r2SCAN+rVV10 predicts that SrZrO$_3$ perovskite with 2 Y on Sr sites and 1 strontium vacancy per 8 f.u. (lowest-energy ordering sampled, stress-free Pm structure) (remark: not checked against measurements) has a normalized projection of the VBM onto O atoms of 0.95, a zirconium character of the conduction-band-edge states of 0.81, an oxygen character of the conduction-band-edge states of 0.09 and a strontium character of the conduction-band-edge states of 0.08.
r2SCAN+rVV10 gives BaTiO$_3$ perovskite with 2 Nd on Ba sites and 1 barium vacancy per 8 f.u. (lowest-energy config. found, stress = 0, SG P4mm) (remark: not checked against measurements; 4f levels left out) a normalized projection of the VBM onto O atoms of 0.99 and a titanium character of the conduction-band-edge states of 0.95.
r2SCAN+rVV10 predicts that KTaO$_3$ crystallized in a perovskite lattice ((110) film at +2% biaxial strain, space group Cmm2) (remark: not checked against measurements) has a normalized projection of the VBM onto O atoms of 1 and a tantalum character of the conduction-band-edge states of 0.94.
r2SCAN+rVV10 predicts that a periodic (110) heterostructure of alternating B1-phase MgO and ZnO layers (2 and 1 cation planes in turn, stress-free, space group Immm) (remark: not checked against measurements) has a normalized projection of the VBM onto O atoms of 0.70, a normalized projection of the VBM onto Zn atoms of 0.29, an oxygen character of the conduction-band-edge states of 0.44, a zinc character of the conduction-band-edge states of 0.39 and a magnesium character of the conduction-band-edge states of 0.17.
r2SCAN+rVV10 predicts that PbTiO$_3$ crystallized in a perovskite lattice ((110) film, 0% epitaxial strain, P1 structure) (remark: not checked against measurements) has a normalized projection of the VBM onto O atoms of 0.66, a normalized projection of the VBM onto Pb atoms of 0.33 and a titanium character of the conduction-band-edge states of 0.97.
r2SCAN+rVV10 predicts that Pb-doped BaTiO$_3$ perovskite (4 Pb replacing Ba per 8 f.u.) (single SQS, zero stress, space group P42mc) (remark: not checked against measurements) has a normalized projection of the VBM onto O atoms of 0.66, a normalized projection of the VBM onto Pb atoms of 0.32 and a titanium character of the conduction-band-edge states of 0.97.
r2SCAN+rVV10 gives perovskite BaZrO$_3$ with 1 Zn substituting for Zr and 1 O vacancy per 8 formula units (lowest in energy of the arrangements tried, relaxed to σ$_{ij}$ = 0, Cm space group) (remark: not checked against measurements; its symmetry isn't settled) a normalized projection of the VBM onto O atoms of 0.78, a normalized projection of the VBM onto Zn atoms of 0.19, an oxygen character of the conduction-band-edge states of 0.39, a zirconium character of the conduction-band-edge states of 0.23, a zinc character of the conduction-band-edge states of 0.20 and a barium character of the conduction-band-edge states of 0.19.
r2SCAN+rVV10 gives a (111) superlattice of perovskite CaTiO3 and CaHfO3 (1 and 1 cation planes in turn, stress-free, space group P21/c) (remark: not checked against measurements) a normalized projection of the VBM onto O atoms of 0.95, a titanium character of the conduction-band-edge states of 0.78, a hafnium character of the conduction-band-edge states of 0.14 and an oxygen character of the conduction-band-edge states of 0.06.
r2SCAN+rVV10 gives BaTiO$_3$ perovskite, Ba site shared with 1 Bi and 1 K per 8 formula units (lowest in energy of the arrangements tried, relaxed to σ$_{ij}$ = 0, Cm space group) (remark: not checked against measurements; functionals give different space groups) a normalized projection of the VBM onto O atoms of 0.99 and a titanium character of the conduction-band-edge states of 0.95.
r2SCAN+rVV10 gives perovskite SrZrO3 with 1 Zr vacancy and 2 O vacancies in 8 formula units (lowest arrangement found, stress-free, space group P1) (remark: not checked against measurements; the perovskite cell is partly reconstructed) a normalized projection of the VBM onto O atoms of 0.90, a normalized projection of the VBM onto Sr atoms of 0.06, a zirconium character of the conduction-band-edge states of 0.83, a strontium character of the conduction-band-edge states of 0.11 and an oxygen character of the conduction-band-edge states of 0.06.
r2SCAN+rVV10 gives perovskite BaZrO$_3$:Ga,Nb (1 Ga_Zr + 1 Nb_Zr per 8 f.u.) (lowest-energy config. found, stress = 0, SG C2/m) (remark: not checked against measurements; its symmetry isn't settled) a normalized projection of the VBM onto O atoms of 0.99, a niobium character of the conduction-band-edge states of 0.52, a zirconium character of the conduction-band-edge states of 0.36 and an oxygen character of the conduction-band-edge states of 0.10.
r2SCAN+rVV10 predicts that perovskite BaZrO$_3$ with 2 Er substituting for Zr and 1 O vacancy per 8 formula units (lowest-energy configuration found, zero stress, space group Pmm2) (remark: not checked against measurements; 4f levels left out) has a normalized projection of the VBM onto O atoms of 0.89, a normalized projection of the VBM onto Er atoms of 0.09, an erbium character of the conduction-band-edge states of 0.62, an oxygen character of the conduction-band-edge states of 0.20 and a barium character of the conduction-band-edge states of 0.15.